AlB3N4 [Pm], -1% uniaxial strain along [001] by r2SCAN+rVV10 => cell volume per atom 7 Å³/atom